DFT results

compound  symmetry  theory  remark  ΔH$_{mix}$ relative to Si$_2$GeN$_4$ (P21/m) and Sn$_2$GeN$_4$ (P21/m) [meV atom⁻¹]
SnSiGeN4  P21/m  WC  doubtful: it includes the strain energy of another functional's geometry  36.86